DFT results

LuWO<sub>4</sub> [P2/c, monoclinic] | r2SCAN+U | net spin moment: 0.00 μB per atom
rutile TiO2 [P42/mnm] | r2SCAN+U+rVV10 | net spin moment: 0.00 μB per atom
YTaGe [P4/nmm] | r2SCAN | net spin moment: 0.22 μB per atom
TbTh2Si2 [P4/mbm] | r2SCAN (remark: 4f moments left out) | net spin moment: 0.00 μB per atom